1. Ba3As2N (space group P-62m): DFT-PBEsol energy of formation -0.80 eV/atom